PET-OMAD-S (machine-learned potential) gives Rb2Te5 (C2/m) a lowest optical phonon at the zone centre (negative if imaginary) of 51.50 cm⁻¹.
DFT-PBEsol predicts that monoclinic Ca1 Pb2 Sn1 Te4 (P2/m) (under uniaxial strain of -1.2% in the [001] direction) has a lowest optical phonon at the zone centre (negative if imaginary) of 25.69 cm⁻¹.
MACE-MPA-0 (machine-learned potential) gives trigonal N1 W1 Zr1 (P31m) a lowest optical phonon at the zone centre (negative if imaginary) of 15.82 cm⁻¹.
PET-OMat-S (machine-learned potential) predicts that tetragonal Mg3 Te5 Zn2 (I4̄m2) has a lowest optical phonon at the zone centre (negative if imaginary) of 33.20 cm⁻¹.
DFT-HSE06 gives tetragonal Mo1 Nb1 Ti1 Zn1 (P4mm) (under uniaxial strain of -3% in the [001] direction) a lowest optical phonon at the zone centre (negative if imaginary) of 145.1 cm⁻¹.
PET-OMAD-S (machine-learned potential) gives tetragonal Ru3 Ta1 Ti2 (P4/mmm) a lowest optical phonon at the zone centre (negative if imaginary) of 93.62 cm⁻¹.
DFT-r2SCAN predicts that orthorhombic F4 Li1 Rh1 (Cmmm) has a lowest optical phonon at the zone centre (negative if imaginary) of 57.71 cm⁻¹.
MACE-MPA-0 (machine-learned potential) gives monoclinic Al1 Cu2 Ga1 S2 Se2 (C2) a lowest optical phonon at the zone centre (negative if imaginary) of 68.45 cm⁻¹.
DFT-PBEsol gives orthorhombic Al1 N1 P1 Tl1 (Pmc2₁) a lowest optical phonon at the zone centre (negative if imaginary) of 49.42 cm⁻¹.
DFT-r2SCAN gives TiVMo2O6 (R3) (+1.2% biaxial strain in the (0001) plane) (remark: doubtful) a lowest optical phonon at the zone centre (negative if imaginary) of 103.2 cm⁻¹.
DFT-HSE06 predicts that tetragonal Ca1 In1 Mg1 (P4/nmm) (pressurized to 1 GPa) has a lowest optical phonon at the zone centre (negative if imaginary) of 74.67 cm⁻¹.
optB88-vdW predicts that rhombohedral Sn1 Te1 (R3̄m) ((0001) in-plane biaxial strain of -0.75%) has a lowest optical phonon at the zone centre (negative if imaginary) of 39.59 cm⁻¹.